DFT results

| compound | symmetry | system | method | remark | Voronoi spin population of the atom [electrons] |
|---|---|---|---|---|---|
| bixbyite Y₂O₃ | - | F_{O}-Zr_{Y} complex, charge -1, spin 1/2, on the Y site with 6 O at a mean 2.28 Å, about C1 symmetry, nucleus: F with 3 Y at 2.27 to 2.38 Å, part of the defect, 2.31 Å from the atom with the most spin | PBEsol on HSE06 geometries | - | 0.005 |
| HfZrO₄ | No. 7 | Ga_{Hf}-W_{Hf} complex, polar orthorhombic phase, Hf and Zr in alternate (001) planes, charge -2, spin 3/2, about C1 symmetry, nucleus: W with 6 O at 2.05 to 2.20 Å, part of the defect and with the most spin | DD-PBE0 on HSE06 geometries | - | 2.182 |
| HfO2 | Pca21 | Al on Hf's site next to N on O's site, charge +1, spin 1/2, on the O site with 3 Hf at a mean 2.10 Å, about C1 symmetry, nucleus: Hf with 6 O at 2.03 to 2.20 Å and 1 N at 2.34 Å, 2.34 Å from the atom with the most spin | PBEsol on HSE06 geometries | the electron may be partly the host's own | -0.007 |
| 4H-SiC | P63mc | Cl on C's site next to P on Si's site, 4H polytype, charge +1, spin 1/2, on the hexagonal site of C and the hexagonal site of Si, about Cs symmetry, nucleus: Si with 4 C at 1.89 to 1.90 Å, 2.65 Å from the atom with the most spin | r2SCAN on HSE06 geometries | - | 0.053 |